First-principles data

## Ca6ZrSe8 (space group Fm-3m, cubic), at 600 kelvin
r2SCAN+rVV10 results
third- to second-order force ratio F_3/F_2 in percent at classical thermal displacements: 26
four-phonon percentage of the total scattering rate of heat-carrying phonons: 12
100 × κ_C/(κ_P + κ_C): 16